Calculated properties

We ran DFT-r2SCAN on a Ge dangling bond (backed by two Ge and one Si) with P in place of the Ge near the interface of SiO2 on relaxed Si0.25Ge0.75(001) (0.5 Å deep in Si$_{0.25}$Ge$_{0.75}$, measured from interface 2) (remark: one site in one model; shallow levels aren't counted) and found that its q (E$_{VBM}$ ≤ E$_F$ ≤ E$_{CBM}$, Si$_{0.25}$Ge$_{0.75}$) is 0.00 e.